When FeIr$_2$ (Cmcm, No. 63) is calculated with DFT-r2SCAN, the rms displacement of Fe along the a axis at 298 K is 0.062 Å, the root-mean-square displacement of iron atoms along b at 298 K is 0.064 Å, the rms displacement of Fe along c at 298 K is 0.066 Å, the rms displacement of Ir along the a axis at 298 K is 0.058 Å, the root-mean-square displacement of iridium atoms along b at 298 K is 0.055 Å and the rms displacement of Ir along c at 298 K is 0.054 Å.